Q: What does ωB97X-D3(BJ) give for gaseous BH2(NiPr2)⁺ (doublet, cation of: (diisopropylamino)borane)?
A: The B–H distance (center to ligand) is 1.192 Å, the r(B-N) is 1.472 Å, the H-B-H bond angle is 124 ° and the angle H-B-N is 118 °.